First-principles data

compound & space group & system & functional & remark & formation energy [eV] \\
\hline
cobalt aluminide & R-3m & neutral aluminum-on-cobalt antisite (AlCo), 32-atom supercell, Co-rich conditions & DFT (PBEsol) & - & 0.78 \\
Al2 As3 Ga1 & C2/m & neutral arsenic-on-aluminum antisite (AsAl), 30-atom simulation cell, with respect to the elemental phases & DFT (PBEsol) & - & 0.70 \\
Ge1 Si5 Sn6 & P1 & neutral silicon vacancy (VSi) (site 1 of 5), 24-atom simulation cell, with respect to the elemental phases & DFT (PBE) & doubtful: it includes the strain energy of another functional's geometry & 0.51 \\
Ga6 S2 Se1 Te3 & - & neutral gallium vacancy (VGa) (next to 1 Ga and 3 Te) in a sheet, 36-atom simulation cell, with respect to the elemental phases & MACE-MPA-0 (machine-learned potential) & - & 1.63 \\
Th3 Y1 & Pm-3m & neutral thorium vacancy (VTh), 32-atom supercell, Th-rich conditions & r2SCAN meta-GGA & - & 1.96 \\
hexagonal close-packed thallium metal & - & neutral boron at an interstitial site (B_{i}), -1% biaxial (0001) strain, 36-atom supercell, elemental reference states & DFT (PBE) & - & 2.78 \\
Al4 Mn1 Te8 Zn1 & P1 & neutral lithium at an interstitial site (Li_{i}), 28-atom simulation cell, with respect to the elemental phases & r2SCAN meta-GGA & doubtful: it includes the strain energy of another functional's geometry & -0.26 \\
benitoite-type BaTiSi3O9 & - & neutral hydrogen at an interstitial site (H_{i}), 28-atom simulation cell, with respect to the elemental phases & r2SCAN meta-GGA & - & 1.57 \\
ordered W0.75Mo0.25STe & P3m1 & neutral tellurium vacancy (VTe) (site 3 of 4), 36-atom simulation cell, with respect to the elemental phases & rev-vdW-DF2 & - & 2.08 \\
Li2MnCl4 & Fmmm & neutral Cl vacancy (5-fold site), 28-atom cell, from the pure elements & PET-OMat-S (machine-learned potential) & - & 3.83 \\
zinc-blende GaSb & F-43m & neutral Sb vacancy, 32-atom cell, Ga-rich & DFT (PBEsol) & doubtful & 2.44 \\
ordered CdSe0.5Te0.5 & R3m & neutral cadmium vacancy (VCd) (next to 1 Se and 3 Te), 28-atom simulation cell, with respect to the elemental phases & r2SCAN meta-GGA & doubtful & 2.82 \\
FePtNi6 & P4/mmm & neutral Pt-on-Ni antisite (next to 4 Fe and 8 Ni), 32-atom cell, from the pure elements & PET-OMat-S (machine-learned potential) & - & -0.24 \\
Bi1 Sb3 Se2 Te4 & Cm & neutral bismuth-on-antimony antisite (BiSb) (site 2 of 3), 30-atom simulation cell, with respect to the elemental phases & PBE+D3 & doubtful: it includes the strain energy of another functional's geometry & -0.23 \\
Al6 N8 Si1 Zn1 & Pm & neutral aluminum vacancy (VAl) (site 1 of 4), 32-atom simulation cell, with respect to the elemental phases & DFT (PBE) & - & 8.80 \\
Mo1 S1 Te1 & - & neutral molybdenum vacancy (VMo) in a sheet, +1% in-plane biaxial strain, 36-atom supercell, referenced to the pure elements & PET-OMat-S (machine-learned potential) & - & 3.82 \\